Simulation summary

| Crystal | Space group | Functional | Result | experiment |
|---|---|---|---|---|
| tetragonal Rb₂HfPdAs₂ | #115 | r2SCAN+rVV10 | magnetic moment 0.00 μB/atom | - |
| orthorhombic PbHfO₃ | #46 | r2SCAN with spin-orbit coupling | Rashba coefficient of the conduction edge in r2SCAN 0.10 eV Å; share of the conduction edge's spins on one axis in r2SCAN 95 %; overall share of the conduction edge's spins on one axis in r2SCAN 94 %; valley splitting of the valence edge in r2SCAN 0.000 meV | - |
| cubic TlBa₂VO₆ | #225 | DD-r2SCANH with spin-orbit coupling | excess of the least direct gap over the band gap by DD-r2SCANH 0.17 eV | - |
| ScCl3 | Pm-3m | r²SCAN | formation energy -2.32 eV/atom | ScCl3 (R-3): formation enthalpy -220.8 kcal/mol (298 K) |
| cubic MgNi₆CuN₂ | #225 | r²SCAN | density 7.44 g/cm³; energy above competing phases 59 meV/atom; cohesive energy 4.42 eV/atom; states at Fermi level 0.82 per eV per atom | - |
| tetragonal Cr₃NiH₄ | #123 | r²SCAN | largest atomic moment 2.38 μB; magnetisation 0.00 T; size of the spin polarisation at Fermi level 0.0 %; lead of parallel spins over the best other order -108 meV per magnetic atom | - |
| orthorhombic Ag₂PdCl₄ | #64 | HSE | computed least direct gap 2.42 eV | - |
| cubic K₂AgFeF₆ | #225 | r2SCAN+U | largest atomic moment 4.05 μB; magnetisation 0.00 T; lead of parallel spins over the best other order -8 meV per magnetic atom | - |
| monoclinic Na₂CaTe₂O₈ | #3 | r²SCAN | density 3.82 g/cm³; cohesive energy 4.04 eV/atom | - |
| ThOsTe3 | Cmcm | r²SCAN | density 10.36 g/cm³; energy above competing phases 208 meV/atom; cohesive energy 4.90 eV/atom | - |
| orthorhombic Rh₂IrZnAl₂ | #38 | r²SCAN | magnetic moment 0.00 μB/atom | - |
| cubic Sc₃TiS₄ | #221 | r²SCAN | magnetic moment 0.00 μB/atom | - |
| tetragonal SrPtSiN | #129 | r2SCAN, from the Fermi surface | mean plasma frequency 3.20 eV | - |
| celestine (SrSO4) | Pnma | HSE | computed band gap 8.03 eV | - |
| hexagonal Rb₆ZnTe₄ | #186 | an optimally tuned hybrid (PBE-based) | tuned share of exact exchange at short range 43.8 %; spread of the Wannier function that it's tuned on 3.22 Å² | - |
| orthorhombic FrUTaO₆ | #62 | r²SCAN | magnetic moment 0.00 μB/atom | - |
| orthorhombic Rb₂BaHg₂F₄ | #65 | r2SCAN+rVV10 | volume 25.2 Å³/atom | - |
| tetragonal LiSi | #88 | r²SCAN | quadrupole resonance frequency of ⁷Li 0.026 MHz; quadrupole coupling of ⁷Li 0.046 MHz | - |
| tetragonal BeCrO₄ | #82 | r²SCAN | density 2.33 g/cm³; energy above competing phases -1 meV/atom; cohesive energy 5.22 eV/atom | - |
| cubic SrPdSi | #198 | linear response in PBEsol | electron-phonon coupling λ 0.18 | - |
| RbNbS3 | P63mc | an independent-particle absorption spectrum (r2SCAN+rVV10, shifted to HSE06's gap) | photon energy at which absorption reaches 1 per μm 1.50 eV; electronic permittivity by independent particles 7.31; spread of the onset of absorption between polarisations 0.30 eV; computed height of the onset of absorption above the band gap 0.62 eV | - |
| tetragonal Li₄FeSb₂ | #93 | r²SCAN | volume 18.3 Å³/atom | - |
| Li2B4O7 | I41cd | r²SCAN | electronic permittivity by r2SCAN 2.51 | - |
| rhombohedral HfSe₂ | #166 | r2SCAN+D4 | density 6.59 g/cm³; energy above competing phases 21 meV/atom | HfSe2 (P-3m1): density 7.46 g/cm³ |
| cubic SnO | #202 | HSE | computed least direct gap 3.44 eV | SnO (P4/nmm): smallest direct gap 2.27 eV |
| triclinic Na₂PdCl₅ | #2 | r2SCAN+rVV10 | formation energy -1.38 eV/atom | - |
| MgSi2O5 | Ccc2 | r²SCAN | computed least direct gap 5.68 eV | - |
| rhombohedral In₂Si₂Te₃Se₃ | #146 | rev-vdW-DF2 | magnetic moment 0.00 μB/atom | - |
| Bi2ScAlO6 | R3 | r2SCAN, of the electrons alone, at long wavelengths | refractive index 2.345; birefringence 0.063 | - |
| monoclinic Li₂SeI₆ | #12 | r2SCAN+rVV10 | density 4.35 g/cm³; energy above competing phases 94 meV/atom; cohesive energy 2.13 eV/atom | - |
| orthorhombic K₂PtAs₂ | #63 | r²SCAN | electronic permittivity by r2SCAN 8.19 | - |
| SrPtIn4 | Cmcm | r²SCAN | share of sunlight that a flat surface absorbs 31 %; plasmonic quality −ε1/ε2 at 300 nm 0.62; reflectance at 300 nm 54 %; transmittance of daylight through a film 10 nm thick 23 % | - |